Simulation summary

r2SCAN gives an In atom (bonded to 5 O; 3.59 Å from the defect) at interstitial H (charge -1; as H on metal; nearest metals In at 1.9 Å, In at 1.9 Å, Ga at 3.2 Å, Ga at 3.3 Å and Ga at 3.3 Å) in amorphous phase of In-Ga-Zn-O with 3:1:1 cation stoichiometry (remark: not checked against measurements; a learned potential made the glass; usually not the lowest form at this charge; without the cell's charged background, about 0.2 eV higher per unit of positive charge; with the core hole its sign may differ) an initial-state In 1s binding-energy shift (relative to its element's mean in the defect-free film) of 0.32 eV and an initial-state In 1s binding-energy shift (relative to the same atom without the defect) of 0.00 eV.